Calculated properties

## a-SiO2 with an OH site density of 4.1 sites/nm², MoO2Cl2 adsorbed on a full inhibitor layer of butylphosphonic acid (bound by BuPO3H2 + OH* → PC4H10O3* + H2O; 3.4 per nm²), less one molecule per cell,, lateral cell area: 1.45 nm²
rev-vdW-DF2//r2SCAN+rVV10 results
remark: not checked against measurements; one patch of a glass that a learned potential made; the slab has a lower form
adsorption energy for molecular (undissociated) adsorption, negative if favourable: -1.09 eV

## amorphous Si3N4 film surface with NH2 and NH site densities of 4.3 and 4.3 nm⁻², respectively, (cyclopentadienyl)tris(dimethylamido)hafnium adsorbed on a full inhibitor layer of hexafluoroacetylacetone (enol) (bound by Hhfac + NH2* → C5HO2F6* + NH3; 1.7 per nm²), lateral cell area: 1.16 nm²
HSE06-D3(BJ)//r2SCAN+rVV10 results
remark: not checked against measurements; one patch of a glass that a learned potential made; the slab has a lower form
adsorption energy for molecular (undissociated) adsorption, negative if favourable: -0.60 eV